First-principles data

[ωB97M-V//ωB97X-D3(BJ)] dissociation of MoOClBr⁻ into MoOBr and Cl⁻ in the gas phase (remark: not checked against measurements): dissociation energy at 0 K = 3.09 eV